Simulation summary

SrMnGaF7 in C2 by PBE+U → net magnetization 0.00 μ_B/atom